Computed values

We ran r²SCAN on 2H-LiNbS$_{2}$ and found that its averaged LO-phonon energy E$_{LO}$ is 44 meV.
We ran r²SCAN on Sr2ZnWO6 [Fm-3m] (remark: has imaginary modes) and found that its high-frequency dielectric constant is 4.37, its refractive index n is 2.09, its birefringence is 0.000, its below-gap reflectance is 0.124, its clamped-ion polarisability is 15.8 Å³ per formula unit and its highest polar longitudinal optical phonon frequency is 774 cm-1.
When Zn$_{3}$O(SO$_{4}$)$_{2}$ [#11] is calculated with r²SCAN, the centre of the most intense infrared absorption band is 1198 cm-1, the intensity of the strongest infrared line is 1351 km/mol, the total infrared intensity is 8903 km/mol and the highest polar longitudinal optical phonon frequency is 1301 cm-1.
When AuSnAs [#5] is calculated with HSE06+SOC, the intrinsic charge-carrier density (n$_{i}$, 300 K) is 2.9e+17 cm^-3, the intrinsic charge-carrier density (n$_{i}$, 600 K) is 5.1e+18 cm^-3 and the intrinsic charge-carrier density (n$_{i}$, 900 K) is 2.2e+19 cm^-3.
We ran HSE06+SOC on electrons in TlPt2S3 [P-3m1] and found that its maximum PF/τ at 300 K is 30 ×10¹⁰ W/(m K² s), its maximum PF/τ at 600 K is 61 ×10¹⁰ W/(m K² s) and its maximum PF/τ at 900 K is 76 ×10¹⁰ W/(m K² s).
We ran r2SCAN+rVV10 on 2H-MoSeS [P63mc] (at 300 K) and found that its median heat-carrier speed in the least thermally conductive direction is 1.5 km s⁻¹ and its median lifetime of phonons carrying heat along the worst-conducting direction is 94 ps.
When hole-type charge carriers in Ba(PF$_{6}$)$_{2}$ [#115] is calculated with r2SCAN+SOC (remark: The holes are so heavy that they may hop rather than move in bands, which the calculation assumes), the Seebeck coefficient at 300 K and a carrier concentration of 1e+18 cm⁻³ is 817 μV K⁻¹, the Seebeck coefficient at 300 K and a carrier concentration of 1e+19 cm⁻³ is 618 μV K⁻¹, the Seebeck coefficient at 300 K and a carrier concentration of 1e+20 cm⁻³ is 420 μV K⁻¹ and the Seebeck coefficient at 300 K and a carrier concentration of 1e+21 cm⁻³ is 220 μV K⁻¹.
When holes in ZrGeTe3Se [Cmc21] is calculated with HSE06+SOC, the maximum PF/τ at 300 K is 2.7 ×10¹⁰ W/(m K² s), the maximum PF/τ at 600 K is 8.5 ×10¹⁰ W/(m K² s) and the maximum PF/τ at 900 K is 16 ×10¹⁰ W/(m K² s).
We ran HSE06+SOC on hole-type charge carriers in orthorhombic perovskite BaHfS$_{3}$ and found that its maximum PF/τ at 300 K is 17 ×10¹⁰ W/(m K² s), its maximum PF/τ at 600 K is 39 ×10¹⁰ W/(m K² s) and its maximum PF/τ at 900 K is 53 ×10¹⁰ W/(m K² s).
When ZrNI [R-3m] is calculated with HSE06+SOC, the Seebeck coefficient S (undoped, DOS scattering, 600 K) is 645 μV K⁻¹ and the Seebeck coefficient S (undoped, DOS scattering, 900 K) is 366 μV K⁻¹.
We ran r²SCAN on BiIrS [P213] and found that its maximum phonon wavenumber is 330 cm-1, its average phonon frequency ⟨ω⟩ is 185 cm-1, its T$_{D}$ derived from the average phonon frequency is 355 K, its largest gap in the vibrational density of states (VDOS) is 92 cm-1, its zero-point energy is 34.4 meV atom⁻¹ and its gravimetric heat capacity at constant volume (298 K) is 0.160 J/g·K.
When electrons in Nd2HgO4 [C2/m] is calculated with r2SCAN+SOC, the maximum PF/τ at 300 K is 5.1 ×10¹⁰ W/(m K² s), the maximum PF/τ at 600 K is 11 ×10¹⁰ W/(m K² s) and the maximum PF/τ at 900 K is 14 ×10¹⁰ W/(m K² s).
When BaPt [#194] is calculated with r²SCAN, the average on-site IFC (Ba) is 59 N/m and the average on-site IFC (Pt) is 76 N/m.
When electron carriers in RbBa$_{4}$Sb$_{3}$O [#140] is calculated with r2SCAN+SOC (remark: The undoped crystal's own electrons and holes change the coefficient by 10 μV/K or more up to 10¹⁸ per cm³ at 900 K, and the second set's often at heavier doping and lower temperature too. Those values hang on the gap, and on giving electrons and holes the same relaxation time. r2SCAN usually makes a gap too narrow. HSE06 gives these bands a gap of 1.51 eV), the maximum PF/τ at 300 K is 41 ×10¹⁰ W/(m K² s), the maximum PF/τ at 600 K is 53 ×10¹⁰ W/(m K² s) and the maximum PF/τ at 900 K is 58 ×10¹⁰ W/(m K² s).
We ran r²SCAN on Mo$_{2}$N [#141] and found that its dω_max/dP is 3.2 cm-1/GPa, its γ$_{i}$ of the highest-frequency mode is 1.61, its minimum mode Grüneisen parameter for frequencies at or above 50 cm-1 is 0.72 and its B is 315 GPa. Measurements on Mo2N (phase not stated) find a bulk modulus of 301 GPa.
When ZrTi$_{2}$Ni$_{9}$ [#166] is calculated with r²SCAN, the ρ (I ∥ a) at 300 K is 25 μΩ-cm and the resistivity ρ$_{c}$ at T = 300 K is 19 μΩ-cm.